DFT results

tetragonal In2GaAs3 (#119), (100) surface plane, 8.3 Å slab by LDA → E_vac − E_CBM 4.25 eV
hexagonal-diamond Ge (P63/mmc), (10-10) surface, 6.9 Å film, hydrogen-capped by PBEsol → E_vac − E_CBM 3.53 eV
rhombohedral TiSiC2 (#160), (11-20) surface plane, 6.3 Å slab by PBEsol → E_vac − E_CBM 3.54 eV
fluorite cadmium difluoride, (111) surface plane, 19.0 Å slab by PBEsol → E_vac − E_CBM 5.40 eV; vs experiment: CdF2 (fluorite, Fm-3m): electron affinity = 4 eV (single crystal, photoemission yield)
Rb2CdCl4 (I4/mmm), (100) surface, 5.2 Å film by PBEsol → E_vac − E_CBM 2.83 eV
Ge3H, sheet by PBEsol → E_vac − E_CBM 3.98 eV
PbSn4Te5 (I4/mmm), (110) surface, 9.7 Å film by PBEsol → E_vac − E_CBM 3.94 eV
wurtzite aluminium arsenide (#186), (11-20) surface plane, 6.0 Å slab by PBE → E_vac − E_CBM 4.35 eV; vs experiment: AlAs (F-43m): electron affinity = 3.5 eV (approximate value)
zinc-blende ZnTe, (110) surface plane, 4.3 Å slab by PBEsol → E_vac − E_CBM 3.05 eV; vs experiment: ZnTe (F-43m): electron affinity = 3.5 eV (approximate value)
CsKBr2, (11-20) film, about 7 Å thick, with Tl for the outermost Cs by PBEsol → E_vac − E_CBM 2.32 eV
trigonal CdZrCSe (#156), (11-20) surface plane, 6.0 Å slab by PBE → E_vac − E_CBM 2.53 eV
orthorhombic ordered Ta0.5Nb0.5As0.5P0.5 (#44), (010) surface plane, 3.4 Å slab by PBE → E_vac − E_CBM 4.74 eV